We ran rev-vdW-DF2 on Ir(acac)3* → Ir(acac)2* + acac* on B-precovered Ir(111) (23.0 B/nm²) (1.61 nm² cell, acac: acetylacetonate) (remark: this method missed its lab check on clean surfaces' barriers; the layer has a lower arrangement that the search missed; the search may have missed a lower arrangement of the layer; the path may rise further; only an estimate, as no saddle converged) and found that its energy barrier for the surface reaction from the adsorbed initial state is 1.65 eV and its transition-state energy relative to the gas-phase reactant is -0.35 eV.

When a Ga atom (neighbours O at 1.84, 1.85 and 1.89 Å; H at 1.57 Å; nearest metal Ga at 2.95 Å; 1.57 Å from the defect) at an O vacancy holding one H (charge -1; as H on metal; the missing O was bonded to 3 Ga; nearest metals Ga at 1.4 Å, Ga at 1.9 Å, Ga at 2.0 Å, Ga at 3.2 Å and Ga at 3.5 Å) in amorphous indium-gallium oxide (1:5 In:Ga) is calculated with r²SCAN (remark: such values missed their lab check; a learned potential made the glass; metals trap two of the electrons, and in HSE06 such forms are almost never as stable as charge +1), the C_Q (e²qQ/h) of ⁷¹Ga is -19.2 MHz and the quadrupolar asymmetry parameter ηQ is 0.59.

When an O atom (bonded to 2 In, 1 Ga and 1 Zn; 3.90 Å from the defect) at interstitial H (charge -1; as a hydroxyl; nearest metals In at 2.6 Å, Ga at 2.8 Å, In at 2.9 Å, Ga at 3.0 Å and In at 3.1 Å) in amorphous 2:3:1 indium-gallium-zinc oxide is calculated with LAK on r2SCAN geometries (remark: such values missed their lab check; a learned potential made the glass; metals trap two of the electrons, and in HSE06 such forms are almost never as stable as charge +1; includes a lasting rearrangement of the glass), the oxygen-17 quadrupolar coupling C_Q is -2.97 MHz.

When an In atom (bonded to 6 O; 2.30 Å from the defect) at an O vacancy (charge +2; the missing O was bonded to 1 In and 3 Zn; nearest metals Zn at 2.3 Å, In at 2.3 Å, Zn at 2.6 Å, Zn at 2.7 Å and Zn at 2.7 Å) in amorphous indium-zinc oxide (1:3 In:Zn) is calculated with HSE06 on r2SCAN geometries (remark: such values missed their lab check, which had only other elements; a learned potential made the glass), the ¹¹⁵In quadrupolar coupling constant C_Q is 107 MHz.